Computed values

[r2SCAN meta-GGA] Y6GeTe3Se2 [C2/m], Br substituting for Te (site 1 of 2), 1 in 9: DOS within ~0.4 eV of EF = 0.398 states/eV per atom
[r2SCAN+rVV10+SOC] cubic MnNi₃S₄ [P4̄3m], As_{S}, sublattice concentration 1/16: DOS within ~0.4 eV of EF = 0.585 states/eV per atom
[DFT (PBEsol)] tetragonal MgPd₂Ga [P4/mmm], Zn_{Ga}, sublattice concentration 1/8 (remark: doubtful: it relaxed to a cell whose proportions differ from the given one's by over 8%): DOS within ~0.4 eV of EF = 0.385 states/eV per atom
[r2SCAN+SOC] orthorhombic LaZn₄ (110) [Cmcm], slab thickness = 21.3 Å (remark: doubtful): DOS within ~0.2 eV of EF = 0.564 states/eV per atom
[HISS] La3ZnN, (11-20) film, about 11 Å thick (on the ordered crystal's own axes), with Lu for the outermost La: computed band gap = 0.00 eV
[HSE06 hybrid DFT] monoclinic Co₂Cu₅ [C2/m]: magnetic moment per atom = 0.55 μB/atom
[DFT (PBEsol)] tetragonal MgRh₅Zn₄ (110) [P4/mmm], slab thickness = 4.2 Å: DOS within ~0.2 eV of EF = 1.631 states/eV per atom
[WC] trigonal Sr₆Rh₂Ag [P3̄1m], Pd_{Rh}, 25% Pd substitution: DOS within ~0.4 eV of EF = 0.577 states/eV per atom
[DFT (PBEsol)] tetragonal CsCuF₃ (100) [I4/mcm], slab thickness = 9.7 Å: γ_surf = 0.23 J/m²
[HSE06 hybrid DFT] orthorhombic PdAu₄Al (010) [Amm2], slab thickness = 6.0 Å (remark: doubtful): DOS within ~0.2 eV of EF = 0.198 states/eV per atom
[r2SCAN+D3(BJ)] Zr2Sn2PtS10 [P3m1], neutral S vacancy (site 7 of 10), 45-atom cell: mean outward relaxation of the nearest neighbours around the defect = 0.048 Å, max. displacement of host atoms = 0.643 Å
[rev-vdW-DF2] 1T-HfTe₂: enthalpy of formation = -0.83 eV per atom
[PET-MAD-S 1.6 (machine-learned potential)] tetragonal TaCu₂Zn₃ [P4/mmm]: enthalpy of formation = -0.09 eV per atom
[DFT-LDA] tetragonal UMn₄P₂ (001) [P4₂/mnm], slab thickness = 7.1 Å (remark: doubtful): magnetic moment per atom = 0.52 μB/atom
[r2SCAN meta-GGA] monoclinic Cs₂BaThS₄ [P2/m], As_{S} (next to 1 Th), 12.5% As substitution: length of lattice vector a = 7.868 Å, cell parameter along the b axis = 4.373 Å, cell length c = 8.547 Å, ⟨dNN⟩ at the dopant site = 2.989 Å, change in average atomic volume = 2.048 %
[r2SCAN meta-GGA] tetragonal Hg₂Zn₃S₄Se (100) [I4̄m2], slab thickness = 3.9 Å: γ_surf = 0.31 J/m²
[r2SCAN meta-GGA] CaI2, Se substituting for I in a sheet, 1 in 24: E_vac − E_CBM = 5.89 eV
[r2SCAN+rVV10] rhombohedral VFeF₆ [R3̄]: maximum local spin moment = 4.096 Bohr magnetons
[HSE06 hybrid DFT] trigonal Fe₆Ga₂B [P31m], V_{Ga}⁰, periodic cell with 27 atoms (remark: doubtful): net magnetic moment of the simulation cell (spin only) = 49.01 Bohr magnetons
[HSE06 hybrid DFT] hexagonal BaPd₆Si₄ [P6̄m2], V_{Si}⁰ (8-fold site), periodic cell with 33 atoms: DOS within ~0.4 eV of EF = 0.308 states/eV per atom
[HSE06 hybrid DFT] Cs2Fe4SbP3 [Amm2]: computed band gap = 0.00 eV
[HSE06 hybrid DFT] triclinic Cd₃Tl₂Sb₃ [P1̄], Pb_{Sb} (next to 3 Cd and 1 Sb), sublattice concentration 1/12: computed largest Eg near the Fermi energy = 0.259 eV, computed electronic gap between occupied and empty levels = 0.000 eV
[DFT (PBEsol)] tetragonal MgSO₄ (100) [I4̄], slab thickness = 13.1 Å: γ_surf = 0.42 J/m²
[HISS] trigonal K₂AgCoH₆ [P3̄m1]: computed direct gap Eg,dir = 3.802 eV